{"compound": "rearranged form of amorphous Al2O3 with F, then modified (O replaced by 2 F: 1.8 per nm²)", "system": "recoil ejection of AlF from the surface, kick along the outward normal to the group AlF as a whole, which has 1 Al-O and 3 Al-F bonds to the surface and whose Al lies 1.46 Å below the highest atom, 1.11 nm² cell at 0 K, one trajectory after a recoil of 13.15 eV, the departing fragment being the kicked atoms with any ligands that hung on them, less any that have broken away", "method": "r2SCAN molecular dynamics", "remark": "a learned potential made the glass", "restoring (binding) force on the ejecting fragment at 7.32 fs [eV/Å]": 5.36, "restoring (binding) force on the ejecting fragment at 15.04 fs [eV/Å]": 6.21, "restoring (binding) force on the ejecting fragment at 23.94 fs [eV/Å]": 5.96, "restoring (binding) force on the ejecting fragment at 38.11 fs [eV/Å]": 4.82, "restoring (binding) force on the ejecting fragment at 55.69 fs [eV/Å]": -0.94, "restoring (binding) force on the ejecting fragment at 76.81 fs [eV/Å]": 1.27}